{"formula": "YMoSi (yttrium molybdenum silicide)", "sg": "P4/nmm, #129", "xc": "HSE06", "lowest zone-centre optic mode frequency (negative when imaginary) [cm-1]": 134.8}